| Crystal | Case | Theory | Remark | Result |
|---|---|---|---|---|
| alpha-quartz SiO₂ | oxygen vacancy adjacent to a sulfur-on-oxygen substitution, M_tot = 1 μ_B at q = -1, M_tot = 0 μ_B at q = -2, metastable state at q = -1 | DD-r²SCAN | the same atoms are lower as another defect; it has rearranged away from the named sites; one vibration describes it poorly; the carrier changes its orbital on the way; such barriers missed their lab check, and real ones can be far lower | classical thermal barrier for electron capture from the 1D configuration-coordinate model, starting charge state -1 0.30 eV; electron capture barrier from Marcus theory (initial charge state -1) 0.14 eV |
| amorphous form of InGaZnO₄ | In atom (bonded to 5 O and 1 H; to 5 O without the defect; 1.93 Å from the defect) at an O vacancy holding two H (charge 0; as one H on metal and a hydroxyl; the missing O was bonded to 3 In; nearest metals In at 2.0 Å, In at 2.1 Å, In at 2.3 Å, Zn at 3.0 Å and Zn at 3.2 Å) | LAK on r²SCAN geometries | such values missed their lab check, which had only other elements; a learned potential made the glass; it may ionize in a larger cell; includes a lasting rearrangement of the glass | ¹¹⁵In quadrupole coupling C_Q (eQV_zz/h) 170 MHz |